Crystal; Symmetry; experiment; Method; Elastic stiffness c44 [GPa]; Polycrystalline Poisson's ratio ν (Hill average); Longitudinal sound velocity vl (polycrystalline) [km/s]; Polycrystalline shear wave velocity [km/s]; Elastic Debye temperature θD [K]
magnesium metal (Mg); Fm-3m, No. 225; "Mg (A3, P63/mmc): Poisson's ratio 0.291 (298 K); Mg (P63/mmc): longitudinal speed of sound 5800 m/s (typical value), transverse speed of sound 3050 m/s (mean value), Debye temperature 400 K (low-temperature value)"; DFT-PBE; 23.67; 0.316; 5.644; 2.929; 343.0